Calculated properties

Compound; Space group; Case; Theory; Remark; Result
AgInGa2; #123; -; r2SCAN; -; density of states N(E) averaged over approximately EF ± 0.4 eV 0.349 states/eV per atom
KAgInCl6(100) slab; #5; 13.8 Å film; TM; doubtful: the gap is so narrow that the bands may be crossed or inverted; theoretical band gap Eg 0.02 eV
Ti2VMo5; #139; Ta at the vanadium position (Ta_V), 1 in 4; BLYP; doubtful: it includes the strain energy of another functional's geometry; ΔE_sub -0.16 eV
ScZnCrO4; #74; neutral vacancy on the Zn sublattice (V_Zn), 28-atom cell; SOGGA; -; "net spin magnetic moment per cell 0.003 μ_B; largest single-site spin moment (m_max) 2.266 μ_B"
SrIn2Bi(001) slab; #59; 15.2 Å film; MS0; -; density of states N(E) averaged over approximately EF ± 0.2 eV 0.388 states/eV per atom
BaMgAsF; -; (100) film, about 11 Å thick (on the ordered crystal's own axes), with Sb for the outermost As; HISS; -; ionization potential (IP) 3.91 eV
K2Sn2S5; C2/c; Se substituting for S (site 1 of 3), 1 in 20; optPBE-vdW; doubtful: it includes the strain energy of another functional's geometry; ΔE_sub 0.21 eV
Sn3S3Se2Te; #1; I at the Te position (I_Te), 1 in 4; HSE06+D3(BJ); -; ΔE_sub -0.60 eV
Fe4IrAl5; P4/mmm; (110) surface, 6.1 Å film; HSE06; -; net magnetic moment μ 1.01 μB/atom
Ni6InGa; #123; -; PBEsol; -; volume per atom 11.7 Å3/atom
SiCN2; #31; -; PBEsol; -; volume per atom 8.9 Å3/atom
beta-copper(II) orthovanadate; -; -; BLYP; "not the ground state; doubtful: the moment doesn't fit the electron count, so bands are partly filled on this k-mesh"; largest single-site spin moment (m_max) 0.494 μ_B
Ta5Si3; Fmmm; Mn substituting for Si (10-fold site), 1 in 12; r2SCAN; -; ΔE_sub 1.88 eV
Zn3Se2Te; #156; neutral antisite Te on the Se sublattice (Te_Se) (site 1 of 2), 24-atom cell; PBEsol+D3(BJ); -; "theoretical maximum gap around the Fermi energy 0.765 eV; theoretical energy gap between occupied and unoccupied states 0.765 eV"
ThTlAuSe3; #63; -; PBEsol; -; volume per atom 26.7 Å3/atom
Rh4CoAl5(110) slab; #123; 8.3 Å film; r²SCAN+rVV10; -; specific surface energy 2.37 J/m²